First-principles data

[DFT (PBEsol)] BaAg2GaGe in P4/nmm (remark: doubtful): density of states within about 0.2 eV of the Fermi level = 0.495 states/eV per atom
[SevenNet-0 (machine-learned potential)] Y₃Bi₂S in P-3m1: volume = 28 Å³ per atom
[DFT-LDA] (110)-oriented RuIrCuAl surface in P4mm, 4.0 Å film: density of states within about 0.2 eV of the Fermi level = 1.209 states/eV per atom
[DFT (PBEsol)] Ag₂CdPbTe₄ in Fmm2: density of states within about 0.4 eV of the Fermi level = 0.363 states/eV per atom
[r²SCAN+SOC] La2SbO2 in I4/mmm, (101) surface, 3.8 Å film (remark: doubtful: the cells may differ in a second way, such as a distortion that only some of them made, so their differences needn't come from the stated change): work function = 3.3 eV
[DFT-LDA] Ca₂AuZn₃ in Cm: density of states within about 0.4 eV of the Fermi level = 0.551 states/eV per atom
[DFT (PBEsol)] (110)-oriented MoMn₂Al surface in P4/mmm, 8.3 Å film: density of states within about 0.2 eV of the Fermi level = 0.823 states/eV per atom, spin polarisation near the Fermi level = -33.60 %, largest spin moment on one atom = 1.934 μB
[r2SCAN meta-GGA] (010)-oriented SrMg₅Pd₂ surface in Immm, 12.2 Å film: work function = 3.3 eV
[SCAN] Al3Ga2N3As2 in C2 (remark: doubtful: it includes the strain energy of another functional's geometry): formation energy = -0.6 eV per atom
[DFT (PBEsol)] (11-20)-oriented Li₂TlAsI₆ surface in R-3, 10.8 Å film: theoretical smallest direct gap = 1.680 eV
[HSEsol] (110)-oriented YSc₂Al surface in P4mm, 4.7 Å film: work function = 3.1 eV
[rSCAN] In₄Se₃S, nanosheet (remark: doubtful: it includes the strain energy of another functional's geometry): energy of mixing from InSe and InS as such sheets = 2.669 meV/atom
[HSE06 hybrid DFT] (010)-oriented SrCaHgAs₂ surface in Cmc2₁, 17.0 Å film: surface energy = 0.7 J/m²
[r2SCAN meta-GGA] (100)-oriented Ba₂CaS₃ surface in Immm, 4.3 Å film: surface energy = 0.6 J/m²
[PBEsol+U] (11-20)-oriented LiCrSe₂ surface in R-3m, 14.6 Å film: largest spin moment on one atom = 3.468 μB
[DFT (PBEsol)] MgTi₃C in Pm-3m, Ag at the Mg position, 1 in 7: substitution energy = -0.3 eV
[SevenNet-l3i5 (machine-learned potential)] MgCu₅ in F-43m, Pb at the Mg position, 1 in 4: substitution energy = 1.0 eV
[r2SCAN meta-GGA] (110)-oriented Zr₄WZn₃ surface in P4/mmm, 11.8 Å film: density of states within about 0.2 eV of the Fermi level = 0.809 states/eV per atom
[rev-vdW-DF2] (11-20)-oriented MoRuGe surface in P-6m2, 10.5 Å film (remark: doubtful: it includes the strain energy of another functional's geometry): surface energy = 2.4 J/m²
[r²SCAN+SOC] Pd₂Sn₃ in P6₃/mmc, Ag at the Pd position, 1 in 12: density of states within about 0.4 eV of the Fermi level = 0.339 states/eV per atom
[PET-OMat-S (machine-learned potential)] MgPtPdAg in Pmmm, neutral Pd antisite on the Pt site, 32-atom cell, from the pure elements: formation energy = 0.0 eV
[DFT (PBEsol)] Cd2CuP2O8 in P-1, (001) surface, 6.5 Å film: electron affinity = 5.6 eV
[r2SCAN meta-GGA] Sc₃InGaN₅ in R3m, neutral vacancy on the N sublattice (site 4 of 5), 40-atom cell, from the pure elements: formation energy = 2.9 eV
[HISS] Pd4CuIn in C2/m, neutral Pd vacancy (next to 3 Cu, 2 In and 7 Pd), 36-atom cell: density of states within about 0.4 eV of the Fermi level = 0.246 states/eV per atom
[HSE06 hybrid DFT] Zn₂Cr₃O₈ in C2/m: magnetic moment = 0.5 μB per atom
[r2SCAN meta-GGA] Cs5CuSb2 in R-3m, (11-20) surface, 6.3 Å film: electron affinity = 1.1 eV
[DFT (PBEsol)] Ta₂AlC MAX phase in P6₃/mmc, Mn at the Ta position, 1 in 16: density of states within about 0.4 eV of the Fermi level = 0.362 states/eV per atom, spin polarisation near the Fermi level = 5.98 %, net spin moment of the cell = 2.181 μB, largest spin moment on one atom = 2.029 μB
[HSE06 hybrid DFT] HfNbAg₂Ge₄ in Imma: density of states within about 0.4 eV of the Fermi level = 0.182 states/eV per atom
[SevenNet-0 (machine-learned potential)] RbMgCrF6 in P312, (11-20) surface, 7.8 Å film: surface energy = 0.6 J/m²
[r2SCAN meta-GGA] PtNi2CuAl4 in P4mm, Ge substituting for Al (next to 6 Al and 8 Ni), 1 in 16: substitution energy = 1.3 eV
[PET-MAD-S 1.6 (machine-learned potential)] Hf₄ZrS₆Se₄ in P3m1, neutral Zr antisite on the Hf site (site 2 of 4), 45-atom cell, from the pure elements (remark: doubtful: it includes the strain energy of another functional's geometry): formation energy = 0.0 eV
[PET-OMat-S (machine-learned potential)] Ga₄Al₃In₃P₄Sb₆ in Cm: bulk modulus = 51 GPa